Simulation summary

- CHNH on Ir(111): optB88-vdW//rev-vdW-DF2 (remark: the same calculation in rev-vdW-DF2 missed its lab check) E_form (ref. CH4(g), NH3(g), H2(g)) 0.82 eV
- CH3N on Mo(110): RPBE//rev-vdW-DF2 (remark: the same calculation in rev-vdW-DF2 missed its lab check) E_form (ref. CH4(g), NH3(g), H2(g)) 0.11 eV
- single F-for-O substitution in an amorphous oxide with cation composition In:Ga:Zn = 2:1:2, at an O site originally bonded to Ga at 1.90 Å, In at 2.04 Å, In at 2.11 Å, Fermi level at the conduction band minimum, against ½F2 and ½O2: HSE06 (relaxed in HSE06) (remark: a learned potential made the glass; not checked against measurements; one site in one model) ΔE_f (charge +1) -1.21 eV, ΔE_f (charge -1) 0.25 eV
- one N atom replacing one O atom in a-InGaZnO4 at a reduced density of 4.75 g/cm³, at an O site originally bonded to Ga at 1.82 Å, In at 2.15 Å, In at 2.16 Å, Fermi level at the conduction band minimum, against ½N2 and ½O2: r²SCAN (remark: a learned potential made the glass; not checked against measurements, and a related check on crystals missed; a single hole may be bound too weakly; one site in one model) ΔE_f (charge 0) 4.56 eV
- CHC(C)O on Ru(10-15): rev-vdW-DF2 (remark: this method missed its lab check) E_form (ref. CH4(g), H2O(g), H2(g)) 3.08 eV
- H(ads) on CoSi(100) with mixed Co–Si termination and 15.4 Si(ads) per nm² already present, 1.17 nm² cell: r2SCAN+rVV10//rev-vdW-DF2 (remark: the same calculation in rev-vdW-DF2 missed its lab check on clean surfaces; the surface itself rearranges; the layer rearranges into a higher form than its reference, and a lower one may exist; the slab's lower magnetic state isn't used) formation energy referenced to gas-phase H2 -0.49 eV, adsorption energy difference from the bare surface (positive if weaker) -0.21 eV
- H_O (one H on an O site) in amorphous In-Ga-Zn oxide with In:Ga:Zn = 2:3:1, mean over sites, Fermi level at the conduction band minimum, against ½O2 and ½H2: HSE06 (relaxed in HSE06) (remark: a learned potential made the glass; not checked against measurements) ΔE_f (charge +1) 3.32 eV
- RhO(MeCp) adsorbed on Rh(111): rev-vdW-DF2 (remark: this method missed its lab check) formation energy relative to Rh(s), CH4(g), H2O(g) and H2(g) 5.90 eV
- BBB on Ni-terminated δ-Ni2Si(100), axes b < a < c: optB88-vdW//rev-vdW-DF2 (remark: the same calculation in rev-vdW-DF2 missed its lab check) ΔE_form (ref. BH3(g) and H2(g)) -1.58 eV
- H interstitial close to the Si(001)/Si4O5N2 interface, 1.9 Å into the amorphous Si4O5N2 from interface 2, bonded to 1 N at charge +1, bonded to 1 Si at charge -1, Fermi level at the VBM of Si, against H2 molecules: r²SCAN (remark: one site in one model; its depth differs with its charge; not checked against measurements) ΔE_f, charge state -1 1.65 eV
- F_O defect in amorphous Ga2O3, at an O site originally bonded to Ga at 1.85 Å, Ga at 1.85 Å, Ga at 1.96 Å, Fermi level at the conduction band minimum, against ½F2 and ½O2: DD-PBE0 (remark: a learned potential made the glass; not checked against measurements; one site in one model) ΔE_f (charge +1) 0.19 eV
- CCHCHCHC on Si-terminated TaSi2(10-12): optB88-vdW//rev-vdW-DF2 (remark: the same calculation in rev-vdW-DF2 missed its lab check) ΔE_form (ref. CH4(g) and H2(g)) 5.38 eV
- SiH3 on Cl-covered, Si-terminated TiSi2(111) (C54 phase, Cl coverage 7.3 nm⁻²), 1.36 nm² cell: optB88-vdW//rev-vdW-DF2 (remark: the same calculation in rev-vdW-DF2 missed its lab check on clean surfaces; the surface itself rearranges; the layer rearranges into a lower form than its reference; an adsorbed state may be short-lived; the layer has a lower arrangement that the search missed; may include a further rebuilding of the surface) ΔE_form (ref. SiH4(g) and H2(g)) -0.46 eV, adsorption energy difference from the bare surface (positive if weaker) -0.12 eV
- SiClOH on Si-terminated hexagonal MoSi2(10-11): r2SCAN+rVV10//rev-vdW-DF2 (remark: the same calculation in rev-vdW-DF2 missed its lab check) formation energy with H2O(g), SiH4(g), HCl(g) and H2(g) as reference species -2.82 eV
- interstitial O in amorphous In-Zn oxide (In:Zn = 2:1), at a site where it rests at charge 0 as a peroxide ion, with O bonded to In at 2.17 Å, In at 2.18 Å, and O bonded to In at 2.14 Å, In at 2.26 Å, Fermi level at the conduction band minimum, against ½O2: HSE06 (relaxed in HSE06) (remark: a learned potential made the glass; not checked against measurements, and a related check on crystals missed; one site in one model) ΔE_f (charge -1) 0.47 eV, ΔE_f (charge -2) -0.50 eV
- N-doped amorphous In-Zn-O (one N_O, In:Zn = 1:5), at an O site originally bonded to Zn at 1.98 Å, Zn at 2.01 Å, In at 2.16 Å, In at 2.23 Å, Fermi level at the conduction band minimum, against ½N2 and ½O2: HISS (remark: a learned potential made the glass; not checked against measurements, and a related check on crystals missed; a single hole may be bound too weakly; one site in one model) ΔE_f (charge 0) 4.87 eV
- cyclo[C(CH2)CCHCHCH] adsorbed on Pt(111): RPBE//rev-vdW-DF2 (remark: the same calculation in rev-vdW-DF2 missed its lab check) ΔE_form (ref. CH4(g) and H2(g)) 8.14 eV
- F_i defect in amorphous In-Ga-Zn oxide, cation ratio In:Ga:Zn = 4:1:1, at a site where it rests at charge -1 as a fluoride ion, with F bonded to In at 2.09 Å, In at 2.13 Å, Fermi level at the conduction band minimum, against ½F2: DD-PBE0 (remark: a learned potential made the glass; not checked against measurements; one site in one model) ΔE_f (charge -1) -3.77 eV
- F-doped amorphous In-Ga-O (one F_O, In:Ga = 3:1), at an O site originally bonded to In at 2.13 Å, In at 2.21 Å, In at 2.31 Å, In at 2.64 Å, Fermi level at the conduction band minimum, against ½F2 and ½O2: HSE (remark: a learned potential made the glass; not checked against measurements; one site in one model) ΔE_f (charge +1) -1.89 eV
- H interstitial near the amorphous HfO2/amorphous In3GaZn2O8 interface, 6.3 Å into the amorphous In3GaZn2O8 from interface 1, bonded to 1 O at charge +1, bonded to 2 In at charge -1, Fermi level at the VBM of amorphous In3GaZn2O8, against H2 molecules: r²SCAN (remark: one site in one model; its depth differs with its charge; not checked against measurements) ΔE_f, charge state -1 2.71 eV
- MoNBr/β-Mo2N(001) (mixed Mo/N termination): rev-vdW-DF2 (remark: this method missed its lab check) formation energy relative to Mo(s), HBr(g), NH3(g) and H2(g) -1.37 eV
- cyclo[CCHCHCHCH] adsorbed on Si-terminated Mo5Si3(110): r2SCAN+rVV10//rev-vdW-DF2 (remark: the same calculation in rev-vdW-DF2 missed its lab check) ΔE_form (ref. CH4(g) and H2(g)) 6.08 eV
- Co(CO)3 adsorbed on Co/Si-terminated CoSi2(110): rev-vdW-DF2 (remark: this method missed its lab check) formation energy relative to Co(s), CH4(g), H2O(g) and H2(g) 3.77 eV
- SiHCl2 on Cu(111): optB88-vdW//rev-vdW-DF2 (remark: the same calculation in rev-vdW-DF2 missed its lab check) E_form (ref. HCl(g), SiH4(g), H2(g)) -2.25 eV